According to HSE06, a Ge-for-Sb substitution (Ge_Sb) in monoclinic Cl6LiSbTl2 (space group C2/m) (1/4 substitution) has a substitution energy of 0.82 eV.

At the SCAN+rVV10 level, a Ti-for-Cr substitution (Ti_Cr) in trigonal Cr2O6Y (space group P-31m) (1/6 substitution) (remark: doubtful: it includes the strain energy of another functional's geometry) shows a substitution energy of -3.61 eV.

At the r²SCAN level, an O-for-N substitution (O_N) (next to 2 Ga and 2 In) in orthorhombic ordered In0.25Ga0.75N (space group Pmm2) (1/16 substitution) (remark: doubtful) shows a substitution energy of -1.58 eV.

According to PBEsol, a Co-for-Ni substitution (Co_Ni) in tetragonal NiSi2 (space group I4/mmm) (-0.75% (001) epitaxial strain, dopant fraction 1/8) has a substitution energy of -0.75 eV.

According to SevenNet-l3i5 (machine-learned potential), a Sb-for-Bi substitution (Sb_Bi) in tetragonal BBi2Sc4 (space group I4/mmm) (1/10 substitution) has a substitution energy of -0.58 eV.

At the r2SCAN+SOC level, a Zr-for-Al substitution (Zr_Al) (6-fold site) in trigonal Al3Pt2 (space group P-3m1) (1/18 substitution) (remark: doubtful: it includes the strain energy of another functional's geometry) shows a substitution energy of 1.10 eV.

At the HSE06 level, an Al-for-Si substitution (Al_Si) in tetragonal CoPdSi (space group P4/nmm) (1/8 substitution) (remark: doubtful: it includes the strain energy of another functional's geometry) shows a substitution energy of -2.35 eV.

At the LDA level, a Ta-for-Nb substitution (Ta_Nb) in C14 Laves phase Co2Nb (1/12 substitution) (remark: doubtful: it includes the strain energy of another functional's geometry) shows a substitution energy of -0.25 eV.

At the r²SCAN level, an Ag-for-Pt substitution (Ag_Pt) in orthorhombic Cu5GePt2 (space group Pbam) (1/8 substitution) shows a substitution energy of 1.31 eV.

According to r2SCAN+rVV10, a Ge-for-Zn substitution (Ge_Zn) in orthorhombic Cu2Se4SiZn (space group Pmn2_1) (1/4 substitution) (remark: doubtful: it includes the strain energy of another functional's geometry) has a substitution energy of 1.97 eV.

According to HSE06, an In-for-Ge substitution (In_Ge) in orthorhombic BaGeNi (space group Pnma) (1/8 substitution) has a substitution energy of 0.92 eV.

At the optB88-vdW level, a vanadium-for-Nb substitution (6-fold site) in trigonal Ba5Nb4O15 (space group P-3m1) (1/4 substitution) shows a substitution energy of 1.71 eV.